Computed values

LAK on r²SCAN geometries predicts that an O atom (bonded to 2 In and 1 Ga; to 2 In, 1 Ga and 1 Zn without the defect; 3.99 Å from the defect) at interstitial H (charge -1; as a hydroxyl; nearest metals Ga at 2.4 Å, In at 2.5 Å, Zn at 2.7 Å, In at 2.9 Å and In at 3.0 Å) in low-density amorphous InGaZnO₄ (4.75 g/cm³) (remark: such values missed their lab check; a learned potential made the glass; metals trap two of the electrons, and in HSE06 such forms are almost never as stable as charge +1) has a C_Q(¹⁷O) of 2.30 MHz.